Computed values

r2SCANh run on monoclinic Ba2LaO6Ta [C2/m], rubidium at the barium position (Rb(Ba)), Rb doping level: 25% finished: calculated widest gap near the Fermi level = 3.857 eV, net spin moment of the cell = 1 μB, largest spin moment on one atom = 0.585 μB
r2SCAN+rVV10 run on Ba3Cu2Si4 [C2/m], neutral Si interstitial, 27-atom cell, from the pure elements (remark: doubtful: it includes the strain energy of another functional's geometry) finished: formation energy = 0.92 eV
HISS run on O4SrW, (010)-oriented film, film thickness ~12 Å, plane indexed on the ordered lattice, Se replacing the outermost O atoms finished: electron affinity = 4.11 eV
DFT-LDA run on VAs4 [C2/c] finished: calculated band gap = 0.00 eV
optB88-vdW run on TiHf2NbO8 [Cmmm], (100) surface, 10.1 Å film finished: work function = 5.18 eV
M05-2X run on monoclinic BiFO2Pb [P21/m], neutral fluorine vacancy (V(F)), cell size N_atoms = 30 (remark: doubtful: a missing or small moment may come from starting with too little spin, or none) finished: calculated widest gap near the Fermi level = 4.098 eV, calculated gap between filled and empty levels = 0.000 eV, net spin moment of the cell = 0.000 μB, largest spin moment on one atom = 0.000 μB
r2SCAN meta-GGA run on tetragonal Co12NbTaTi2 [P4/mmm], manganese at the titanium position (Mn(Ti)), 1 out of 4 finished: density of states within about 0.4 eV of the Fermi level = 0.960 states/eV per atom
DFT (PBEsol) run on rhombohedral Al4NiPtRu2(11-20) slab [R-3m], 4.2 Å thick finished: work function = 4.89 eV
HISS run on Pd2NiAu [R-3m], (10-10) surface, 4.0 Å film finished: magnetic moment = 0.43 μB/atom
DFT (PBEsol) run on RuPdGeSi [Pmn21] finished: volume = 14.4 Å³/atom
rVV10 run on monoclinic In2Te5 [C2/m] finished: electron effective mass = 0.26 m_e
rev-vdW-DF2 run on rhombohedral AlBiS2(11-20) slab [R-3m], 5.2 Å thick finished: density of states within about 0.2 eV of the Fermi level = 0.060 states/eV per atom